Calculated properties

V$_3$IrTe$_8$ in C2/m; r²SCAN+rVV10; layer strain when freed -0.9 %; layer spacing in the crystal 6.79 Å; shortest contact between layers 3.87 Å
Mo3SeCl7 in P3m1; r²SCAN+U+rVV10; layer strain when freed 0.0 %; layer spacing in the crystal 5.86 Å; shortest contact between layers 3.59 Å
NpHAt2 in R3m; r²SCAN+rVV10; layer strain when freed 0.0 %; layer spacing in the crystal 8.01 Å; shortest contact between layers 4.23 Å
Al$_4$P$_6$S$_{18}$ in C2; r²SCAN+rVV10; layer strain when freed 0.0 %; layer spacing in the crystal 6.43 Å; shortest contact between layers 3.71 Å
ZnNiSrBa in R3m; r²SCAN+rVV10; layer strain when freed 0.3 %; layer spacing in the crystal 8.18 Å; shortest contact between layers 4.71 Å
NbS2 in P-3m1; r²SCAN+rVV10; layer strain when freed 0.0 %; layer spacing in the crystal 5.92 Å; shortest contact between layers 3.46 Å
Hf$_2$AsSe$_2$ in R$\bar{3}$m; r²SCAN+rVV10; layer strain when freed 0.0 %; layer spacing in the crystal 9.32 Å; shortest contact between layers 3.74 Å
SnNi$_2$Te$_2$ in P6$_3$/mmc; r²SCAN+rVV10; layer strain when freed -2.0 %; layer spacing in the crystal 7.98 Å; shortest contact between layers 3.66 Å
CuBaSi in P4/nmm; r²SCAN+rVV10; layer strain when freed 0.2 %; layer spacing in the crystal 9.62 Å; shortest contact between layers 5.13 Å
AlPtCa$_2$ in R3m; r²SCAN+rVV10; layer strain when freed 1.5 %; layer spacing in the crystal 7.30 Å; shortest contact between layers 4.23 Å
GdOBr in P4/nmm; r²SCAN+rVV10; layer strain when freed -0.6 %; layer spacing in the crystal 8.09 Å; shortest contact between layers 3.77 Å
La$_2$N in R$\bar{3}$m; r²SCAN+rVV10; layer strain when freed -1.9 %; layer spacing in the crystal 6.54 Å; shortest contact between layers 4.29 Å
SiTe in P$\bar{3}$m1; r²SCAN+rVV10; layer strain when freed -1.6 %; layer spacing in the crystal 4.00 Å; shortest contact between layers 2.70 Å
La$_3$P$_2$ in R$\bar{3}$m; r²SCAN+rVV10; layer strain when freed -0.7 %; layer spacing in the crystal 10.13 Å; shortest contact between layers 4.17 Å
NiTa$_2$S$_4$ in P$\bar{3}$m1; r²SCAN+rVV10; layer strain when freed 0.0 %; layer spacing in the crystal 11.99 Å; shortest contact between layers 3.55 Å
IrTe$_2$ in P$\bar{3}$m1; r²SCAN+rVV10; layer strain when freed -3.1 %; layer spacing in the crystal 5.43 Å; shortest contact between layers 3.53 Å
BiTaTi in P4/nmm; r²SCAN+rVV10; layer strain when freed 0.3 %; layer spacing in the crystal 11.44 Å; shortest contact between layers 4.10 Å
GaPtCa$_2$ in R3m; r²SCAN+rVV10; layer strain when freed 0.9 %; layer spacing in the crystal 7.04 Å; shortest contact between layers 4.23 Å
LiOH in P4/nmm; r²SCAN+rVV10; layer strain when freed 0.6 %; layer spacing in the crystal 4.17 Å; shortest contact between layers 2.53 Å
CuLaCa in I4mm; r²SCAN+rVV10; layer strain when freed -1.0 %; layer spacing in the crystal 6.71 Å; shortest contact between layers 4.11 Å
MnCrCl6 in C2; r²SCAN+U+rVV10; layer strain when freed 0.0 %; layer spacing in the crystal 5.79 Å; shortest contact between layers 3.59 Å
Pt$_2$TeSe in R3m; r²SCAN+rVV10; layer strain when freed -0.6 %; layer spacing in the crystal 6.62 Å; shortest contact between layers 3.50 Å
CaSnSe2F in P4/nmm; r²SCAN+rVV10; layer strain when freed -0.3 %; layer spacing in the crystal 14.80 Å; shortest contact between layers 3.76 Å
Nb$_2$TaGa$_2$S$_6$ in R32; r²SCAN+rVV10; layer strain when freed 0.0 %; layer spacing in the crystal 7.83 Å; shortest contact between layers 3.49 Å
BiTi in P4/nmm; r²SCAN+rVV10; layer strain when freed 0.0 %; layer spacing in the crystal 7.80 Å; shortest contact between layers 4.12 Å
MoTaTe$_4$ in Pm; r²SCAN+rVV10; layer strain when freed -0.8 %; layer spacing in the crystal 6.87 Å; shortest contact between layers 3.88 Å
OsO2Br2 in I4/mmm; r²SCAN+rVV10; layer strain when freed 0.0 %; layer spacing in the crystal 7.53 Å; shortest contact between layers 3.65 Å
Sb$_2$Te$_2$Se in R3m; r²SCAN+rVV10; layer strain when freed -0.6 %; layer spacing in the crystal 10.06 Å; shortest contact between layers 3.73 Å
Ca2NiCu in R3m; r²SCAN+rVV10; layer strain when freed 1.0 %; layer spacing in the crystal 7.15 Å; shortest contact between layers 4.17 Å
Na$_2$PdO$_6$H$_6$ in P$\bar{3}$; r²SCAN+rVV10; layer strain when freed -1.3 %; layer spacing in the crystal 4.56 Å; shortest contact between layers 1.87 Å
NbBSe in R$\bar{3}$m; r²SCAN+rVV10; layer strain when freed 0.0 %; layer spacing in the crystal 9.94 Å; shortest contact between layers 3.75 Å
ZrP$_2$O$_6$F$_2$ in P$\bar{3}$m1; r²SCAN+rVV10; layer strain when freed -0.3 %; layer spacing in the crystal 5.69 Å; shortest contact between layers 3.07 Å